Computed values

Au1 Cu4 Ni2 (P-1, No. 2) by DFT-PBEsol → bulk modulus B_0 186 GPa